{"formula": "YGe2NbO6", "sg": "Amm2", "case": "(010) facet, 12.4-Å-thick slab", "xc": "r²SCAN", "E_vac − E_VBM [eV]": 6.3}
{"formula": "Sr2AsI", "sg": "R-3m", "case": "(11-20) facet, 13.7-Å-thick slab", "xc": "r²SCAN", "E_vac − E_VBM [eV]": 3.6}
{"formula": "WTe2", "case": "sheet", "xc": "r²SCAN", "E_vac − E_VBM [eV]": 4.9}
{"formula": "ordered In0.2Al0.8P0.2Sb0.8", "sg": "I-4", "case": "(100) facet, 9.6-Å-thick slab", "xc": "r²SCAN", "E_vac − E_VBM [eV]": 5.1}